compound & space group & case & method & remark & average electron effective mass [m₀] & measured \\
\hline
InGa$_{5}$P$_{3}$As$_{3}$ & Cm & -2.25% (001) biaxial strain, out-of-plane dimension fixed & PBEsol+D3(BJ) & - & 0.13 & - \\
cadmium sulfide CdS & P3m1 & ε$_{biax}$ = -1.5% in the (0001) plane & DFT-r2SCAN & - & 0.15 & unstrained CdS (phase not stated): electron mass = 0.204 m_e (300 K, zincblende and wurtzite not distinguished) \\
Si$_{2}$CO$_{6}$ & C222 & - & DFT-r2SCAN & - & 0.54 & - \\
AlAs$_2$Ga$_4$InP$_4$ & Cm & +1% biaxial strain in the (100) plane & DFT-r2SCAN & doubtful & 0.23 & - \\